With r2SCAN, we obtain for In2Al4NP5 (space group Cm) (+0.75% uniaxial strain along [100]) a volume of 20 Å³ per atom.
With LDA, we obtain for SnGeO2 (space group P4mm) a volume of 15 Å³ per atom.